Calculated properties

indium phosphate (space group P3₁21, No. 152), [11̄00], [112̄0] shear strain component = +1.5% by DFT-r2SCAN → calculated E_g (direct) 3.888 eV